DFT results

low quartz (O$_2$Si), $\mathrm{C_{O}}$-$\mathrm{K_{i}}$, charge 0, spin 1/2, about C1 symmetry, nucleus: Si with 3 O at 1.61 to 1.65 Å and 1 C at 1.84 Å, part of the defect, 1.84 Å from the atom with the most spin
functional: hybrid DFT (HSE06)
spin density integrated over the atom's Voronoi cell: 0.022 electrons
integrated s spin density inside the atomic PAW sphere: -0.005 electrons
p-orbital spin population in the atom's PAW sphere: -0.003 electrons
d-projected spin magnetization within the atom's PAW sphere: 0.009 electrons

AlN, $\mathrm{Cr_{Al}}$, charge +2, spin 1/2, about Cs symmetry, nucleus: Cr with 4 N at 1.79 to 1.81 Å, part of the defect and with the most spin
functional: r2SCAN on HSE06 geometries
spin density integrated over the atom's Voronoi cell: 1.045 electrons

monoclinic HfO$_2$, $\mathrm{F_{O}}$-$\mathrm{Nb_{Hf}}$, charge 0, spin 1, on the O site with 3 Hf at a mean 2.08 Å, about C1 symmetry, nucleus: Hf with 7 O at 2.02 to 2.26 Å, 3.92 Å from the atom with the most spin
functional: DD-PBE0 on HSE06 geometries
spin density integrated over the atom's Voronoi cell: 0.011 electrons

HfO$_4$Si (No. 141), $\mathrm{Mn_{Hf}}$, charge 0, spin 3/2, about C2v symmetry, nucleus: Si with 4 O at 1.63 to 1.64 Å, 3.68 Å from the atom with the most spin, mean of 2 alike
functional: hybrid DFT (HSE06)
spin density integrated over the atom's Voronoi cell: 0.003 electrons
integrated s spin density inside the atomic PAW sphere: 0.001 electrons
p-orbital spin population in the atom's PAW sphere: 0.001 electrons

HfO$_4$Zr (No. 7), $\mathrm{C_{O}}$-$\mathrm{W_{Hf}}$, polar orthorhombic phase, Hf and Zr in alternate (001) planes, charge +1, spin 1/2, on the O site with 2 Hf and 1 Zr at a mean 2.11 Å, about C1 symmetry, nucleus: Hf with 6 O at 2.03 to 2.23 Å and 1 C at 2.36 Å, 2.36 Å from the atom with the most spin
functional: r2SCAN on HSE06 geometries
remark: this charge is never the stable one
spin density integrated over the atom's Voronoi cell: -0.005 electrons

bixbyite In$_2$O$_3$, $\mathrm{Mo_{In}}$-$\mathrm{Si_{In}}$, charge +2, spin 1, on the In site with 6 O at a mean 2.19 Å and the In site with 6 O at a mean 2.19 Å, about C1 symmetry, nucleus: Si with 4 O at 1.68 to 1.70 Å, part of the defect, 3.38 Å from the atom with the most spin
functional: DD-PBE0 on HSE06 geometries
spin density integrated over the atom's Voronoi cell: 0.002 electrons

rutile O$_2$Sn, $\mathrm{Ta_{Sn}}$-$\mathrm{Zn_{Sn}}$, charge 0, spin 1/2, about Cs symmetry, nucleus: Sn with 6 O at 2.05 to 2.08 Å, 4.8 Å from the atom with the most spin, mean of 2 alike
functional: hybrid DFT (HSE06)
spin density integrated over the atom's Voronoi cell: 0.000 electrons

3C-CSi, $\mathrm{Zn_{Si}}$, 3C polytype, charge 0, spin 1, about C3v symmetry, nucleus: C with 4 Si at 1.89 to 1.90 Å, 2.96 Å from the atom with the most spin, mean of 6 alike
functional: r2SCAN on HSE06 geometries
spin density integrated over the atom's Voronoi cell: 0.049 electrons

wurtzite GaN (P63mc), Mn on Ga's site next to Sc on Ga's site, charge +2, spin 1, about Cs symmetry, nucleus: Mn with 4 N at 1.78 to 1.81 Å, part of the defect and with the most spin
functional: hybrid DFT (HSE06)
spin density integrated over the atom's Voronoi cell: 2.194 electrons
integrated s spin density inside the atomic PAW sphere: 0.016 electrons
p-orbital spin population in the atom's PAW sphere: -0.009 electrons
d-projected spin magnetization within the atom's PAW sphere: 2.161 electrons

β-N$_4$Si$_3$, $\mathrm{C_{Si}}$-$\mathrm{Ti_{Si}}$, charge -1, spin 1/2, about Cs symmetry, nucleus: Si with 4 N at 1.73 to 1.74 Å, 4.74 Å from the atom with the most spin
functional: DD-PBE0 on HSE06 geometries
spin density integrated over the atom's Voronoi cell: 0.001 electrons

InP, $\mathrm{O_{P}}$-$\mathrm{Si_{In}}$, charge +1, spin 1/2, about Cs symmetry, nucleus: In with 1 O at 2.27 Å and 3 P at 2.55 to 2.65 Å, 4.02 Å from the atom with the most spin
functional: hybrid DFT (HSE06)
remark: this charge is never the stable one
spin density integrated over the atom's Voronoi cell: 0.047 electrons
integrated s spin density inside the atomic PAW sphere: 0.006 electrons
p-orbital spin population in the atom's PAW sphere: 0.019 electrons
d-projected spin magnetization within the atom's PAW sphere: 0.001 electrons

rutile O$_2$Ti (No. 136), $\mathrm{Tc_{Ti}}$, charge -2, spin 3/2, about Cs symmetry, nucleus: Tc with 6 O at 1.97 to 2.06 Å, part of the defect and with the most spin
functional: r2SCAN on HSE06 geometries
remark: this charge is never the stable one
spin density integrated over the atom's Voronoi cell: 1.676 electrons

AsGa, $\mathrm{Se_{As}}$-$\mathrm{v_{Ga}}$, charge -1, spin 1/2, about Cs symmetry, nucleus: Ga with 4 As at 2.43 to 2.48 Å, 2.43 Å from the atom with the most spin, mean of 2 alike
functional: hybrid DFT (HSE06)
remark: probably depends on the cell's size
spin density integrated over the atom's Voronoi cell: 0.008 electrons
integrated s spin density inside the atomic PAW sphere: -0.002 electrons
p-orbital spin population in the atom's PAW sphere: 0.002 electrons
d-projected spin magnetization within the atom's PAW sphere: 0.004 electrons

Ge, $\mathrm{Co_{Ge}}$, at the measured lattice, charge -2, spin 3/2, about Td symmetry, nucleus: Ge with 4 Ge at 2.44 to 2.46 Å, 3.97 Å from the atom with the most spin, mean of 12 alike
functional: PBEsol on HSE06 geometries
spin density integrated over the atom's Voronoi cell: 0.025 electrons

Si, $\mathrm{B_{Si}}$-$\mathrm{Te_{Si}}$, charge 0, spin 1/2, about Cs symmetry, nucleus: Si with 4 Si at 2.36 Å, 8.13 Å from the atom with the most spin
functional: DD-PBE0 on HSE06 geometries
remark: the cell is far too small for this state; sensitive to the k-mesh
spin density integrated over the atom's Voronoi cell: 0.005 electrons

N$_2$OSi$_2$ (No. 36), $\mathrm{Cr_{Si}}$, charge -2, spin 2, about C1 symmetry, nucleus: Si with 1 O at 1.64 Å and 3 N at 1.65 to 1.74 Å, 2.97 Å from the atom with the most spin
functional: r2SCAN on HSE06 geometries
spin density integrated over the atom's Voronoi cell: 0.017 electrons

alpha-Al$_2$O$_3$, $\mathrm{Tc_{Al}}$, charge +1, spin 3/2, about C3 symmetry, nucleus: Tc with 6 O at 1.96 to 2.00 Å, part of the defect and with the most spin
functional: r2SCAN on HSE06 geometries
spin density integrated over the atom's Voronoi cell: 2.330 electrons

GaP, $\mathrm{Si_{P}}$, charge 0, spin 1/2, about Cs symmetry, nucleus: Si with 4 Ga at 2.36 to 2.45 Å, part of the defect and with the most spin
functional: hybrid DFT (HSE06)
remark: probably depends on the cell's size; sensitive to the k-mesh
spin density integrated over the atom's Voronoi cell: 0.218 electrons
integrated s spin density inside the atomic PAW sphere: 0.002 electrons
p-orbital spin population in the atom's PAW sphere: 0.092 electrons
d-projected spin magnetization within the atom's PAW sphere: 0.003 electrons

C (Fd-3m), Ge on C's site next to O on C's site, charge -1, spin 1/2, about C1 symmetry, nucleus: C with 4 C at 1.53 to 1.55 Å, 2.32 Å from the atom with the most spin
functional: r2SCAN on HSE06 geometries
spin density integrated over the atom's Voronoi cell: 0.020 electrons

hexagonal La$_2$O$_3$ (No. 164), $\mathrm{Cu_{La}}$, charge +1, spin 1/2, about C1 symmetry, nucleus: La with 7 O at 2.29 to 2.70 Å, 2.68 Å from the atom with the most spin
functional: hybrid DFT (HSE06)
remark: a lower, rearranged state exists
spin density integrated over the atom's Voronoi cell: 0.012 electrons
integrated s spin density inside the atomic PAW sphere: 0.001 electrons
p-orbital spin population in the atom's PAW sphere: 0.010 electrons
d-projected spin magnetization within the atom's PAW sphere: -0.003 electrons
f component of the site's PAW-sphere spin magnetisation: 0.003 electrons

O$_4$SiZr (No. 141), $\mathrm{F_{O}}$-$\mathrm{F_{O}}$, charge +1, spin 1/2, about C2 symmetry, nucleus: Si with 4 O at 1.61 to 1.63 Å, 3.6 Å from the atom with the most spin, mean of 2 alike
functional: r2SCAN on HSE06 geometries
remark: this charge is never the stable one
spin density integrated over the atom's Voronoi cell: 0.006 electrons

monoclinic ZrO2 (P21/c), Cl on O's site next to interstitial H, charge -1, spin 1/2, on the O site with 3 Zr at a mean 2.09 Å, about C1 symmetry, nucleus: Zr with 7 O at 2.05 to 2.34 Å and 1 Cl at 3.28 Å, 4.02 Å from the atom with the most spin
functional: DD-PBE0 on HSE06 geometries
spin density integrated over the atom's Voronoi cell: 0.028 electrons

MgO, $\mathrm{Co_{Mg}}$, charge +2, spin 1/2, about D3d symmetry, nucleus: Co with 6 O at 1.92 Å, part of the defect and with the most spin
functional: hybrid DFT (HSE06)
spin density integrated over the atom's Voronoi cell: 1.187 electrons
integrated s spin density inside the atomic PAW sphere: 0.009 electrons
p-orbital spin population in the atom's PAW sphere: 0.020 electrons
d-projected spin magnetization within the atom's PAW sphere: 1.157 electrons